Simulation summary

Compound; Symmetry; Case; Method; Result
Nb3 O8 W1; P2/m; -1% biaxial strain in the (001) plane; r2SCAN; volume per atom 11.5 Å³ per atom
beta′-AgZn; -; +0.5% uniaxial strain along [111]; PET-OMAD-S (machine-learned potential); "strain energy 0.178 meV/atom; uniaxial normal stress (compression negative) 0.753 GPa"